PBE0@PBE run on InS (P63/mmc), sheet, 4 layers finished: electron affinity (EA) = 4.25 eV
PBEsol run on Al2AsGa3Sb4 (010) (Cm), 8.6 Å thick film finished: ionization potential (IP) = 4.78 eV